DFT results

crystal & case & theory & remark & result \\
\hline
amorphous In-Ga-Zn oxide (In:Ga:Zn = 1:3:6) & Zn atom (bonded to 5 O; 3.06 Å from the defect) at interstitial H (charge -1; as H on metal; nearest metals Ga at 1.6 Å, Ga at 2.3 Å, Zn at 2.6 Å, Zn at 3.1 Å and Zn at 3.3 Å) & HSE06 on r2SCAN geometries & such values missed their lab check; a learned potential made the glass; usually not the lowest form at this charge & quadrupole coupling C_Q of ⁶⁷Zn 21.5 MHz \\
a free-standing (100) film of 3 cation layers cut from antipolar orthorhombic (Pbca) ZrO2 & indexed on a 10.1 × 5.3 × 5.1 Å cell, bare & r2SCAN+rVV10 & not checked against measurements; it may have no barrier to the lower form; only metastable; the k-mesh can miss a band edge & ionisation energy (face with the higher vacuum level) 7.35 eV; ionisation energy (face with the lower vacuum level) 7.01 eV; electron affinity (face with the higher vacuum level) 3.61 eV; electron affinity (face with the lower vacuum level) 3.27 eV; calculated band gap (counting any surface states) 3.74 eV \\
isolated neutral F–Ba atom pair & lowest electronic state found, relative to the separate atoms & scalar-relativistic MP2 & not checked against measurements & interaction energy (0.2 Å apart) 8948.9 eV; interaction energy (0.25 Å apart) 5506.8 eV; interaction energy (0.3 Å apart) 3648.6 eV; interaction energy (0.35 Å apart) 2543.6 eV; interaction energy (0.4 Å apart) 1809.6 eV; interaction energy (0.45 Å apart) 1306.6 eV \\
gaseous ZrFCl3 & name: trichlorofluorozirconium & ωB97X-D3(BJ) & - & Zr-F distance 1.880 Å; Zr-Cl distance (center to ligand) 2.320 Å; Cl-Zr-Cl angle 110 degrees; Cl-Zr-F angle 109 degrees \\